DFT results

At the r²SCAN+rVV10 level, Y2PdTe (space group R-3m) shows an average QTAIM atomic volume of Y of 16.6 Å3, an average QTAIM atomic volume of Pd of 33.7 Å3 and an average QTAIM atomic volume of Te of 40.0 Å3. At the r²SCAN shifted to the HSE06 gap level, monoclinic SrV$_2$O$_6$ (space group C2/c, #15) shows a refractive index at 589 nm at 14° to the c axis of 1.85, a refractive index at 589 nm in a direction 33° from the a axis of 1.89 and an index of refraction along b at a wavelength of 589 nm of 1.94. According to r2SCAN, Cs3Rh2O6 (space group R-3) has an average Bader charge of Cs of 0.87 e, an average Bader charge of Rh of 1.63 e and an average Bader charge of O of -0.98 e. According to r2SCAN, orthorhombic Y$_3$Ni$_4$ (space group Cmcm, #63) has a 4d orbital population per Y atom (occupied states) of 2.2, an Y 4d-band center vs. E$_F$ (occupied states) of -2.19 eV, a 3d orbital population per Ni atom (occupied states) of 8.9 and a Ni 3d-band center vs. E$_F$ (occupied states) of -1.92 eV. According to r²SCAN+rVV10, triclinic C$_{21}$H$_{17}$N (space group P$\bar{1}$, #2) has a 2p orbital population per C atom (occupied states) of 2.8, an occupied C 2p band center relative to the valence band maximum of -4.98 eV, a 1s orbital population per H atom (occupied states) of 0.7, an occupied H 1s band center relative to the valence band maximum of -5.75 eV, a 2p orbital population per N atom (occupied states) of 3.5 and an occupied N 2p band center relative to the valence band maximum of -3.84 eV. According to r2SCAN, rhombohedral Mg$_4$ZrNb$_3$N$_8$ (space group R$\bar{3}$m, #166) has a distance between the nearest niobium and nitrogen atoms of 2.17 Å, a distance between the nearest magnesium and nitrogen atoms of 2.20 Å and a distance between the nearest zirconium and nitrogen atoms of 2.20 Å. At the HSE06 level, triclinic C$_{16}$H$_{20}$INO$_2$ (space group P$\bar{1}$, #2) shows a calculated min. direct gap of 2.42 eV, a bandgap calculated with spin–orbit coupling (SOC) of 2.42 eV and a calculated smallest direct gap including spin–orbit coupling (SOC) of 2.42 eV. According to r2SCAN, tetragonal Fe$_2$RuGa (space group P4/mmm, #123) has a R(450 nm) of 53 %, a R(550 nm) of 60 %, a R(633 nm) of 61 % and a R(650 nm) of 61 %.